CsK3 (space group P4/mmm), (110) surface, 11.3 Å film / DFT (PBEsol) / average nearest-neighbor distance: 4.527 Å / slab thickness d between the centres of the outermost atoms: 8.387 Å / closest atom–atom distance: 4.409 Å
WMoTe3Se, freestanding sheet / DFT (PBEsol) / average nearest-neighbor distance: 2.613 Å / thickness between the outermost atoms: 3.685 Å / cell length a: 3.435 Å / lattice parameter b: 5.934 Å / average nearest-neighbor distance around Se (CN = 3): 2.529 Å / average nearest-neighbor distance around Te (CN = 3): 2.703 Å
Sb2SeTe2 (space group R3m), sheet, 3 layers / PBE+D3(BJ) / average nearest-neighbor distance: 2.948 Å / thickness between the outermost atoms: 26.72 Å / mean interlayer spacing ⟨d⟩: 9.743 Å
WGeSi (space group I4mm, tetragonal), (100) slab, 6.5 Å film / DFT (PBEsol) / average nearest-neighbor distance: 2.576 Å / slab thickness d between the centres of the outermost atoms: 5.120 Å / closest atom–atom distance: 2.525 Å
ordered Mg0.5Zn0.5O (space group P4/mmm, tetragonal), (110) slab, 8.4 Å film / DFT-LDA / average nearest-neighbor distance: 2.086 Å / slab thickness d between the centres of the outermost atoms: 6.401 Å / closest atom–atom distance: 2.071 Å
CoNi (space group R-3m), (11-20) surface, 4.9 Å film / DFT (PBEsol) / average nearest-neighbor distance: 2.367 Å / slab thickness d between the centres of the outermost atoms: 3.504 Å / closest atom–atom distance: 2.362 Å
MgSiSb2 (space group Pna21), (010) surface, 4.5 Å film / DFT (PBE) / average nearest-neighbor distance: 2.588 Å / slab thickness d between the centres of the outermost atoms: 3.476 Å / closest atom–atom distance: 2.501 Å
Pt3Al (space group Pm-3m), (111) surface, 8.9 Å film / DFT (PBEsol) / average nearest-neighbor distance: 2.684 Å / slab thickness d between the centres of the outermost atoms: 6.652 Å / closest atom–atom distance: 2.653 Å
TiHfCN (space group R3m, rhombohedral), (11-20) slab, 9.4 Å film / DFT (PBEsol) / average nearest-neighbor distance: 2.087 Å / slab thickness d between the centres of the outermost atoms: 7.831 Å / closest atom–atom distance: 1.993 Å
FeAl, (110) film, about 8 Å thick, with Sn for the outermost Al / DFT (PBE) / average nearest-neighbor distance: 2.564 Å / thickness between the outermost atoms: 7.946 Å / separation between a replacement atom and the closest atom in the rest of the thin film: 2.718 Å
Sr2PdZnSi6 (space group Cm, monoclinic), (010) slab, 4.4 Å film / DFT (PBE) / average nearest-neighbor distance: 2.605 Å / slab thickness d between the centres of the outermost atoms: 2.569 Å / closest atom–atom distance: 2.431 Å
Ni2Si (space group Pnma), (010) surface, 5.6 Å film / DFT (PBEsol) / average nearest-neighbor distance: 2.285 Å / slab thickness d between the centres of the outermost atoms: 3.849 Å / closest atom–atom distance: 2.259 Å